Task: estimate the r2SCAN result for diffusion of the pair of substitutional Si and a vacancy on Ta sites along the (10-12) twin boundary in WC-type TaN (remark: not checked against measurements; not relaxed in its magnetic state).
Answer: migration barrier in the easiest direction minus the bulk's -0.29 eV and migration barrier in the easiest direction minus the bulk's, plus the segregation energy -1.81 eV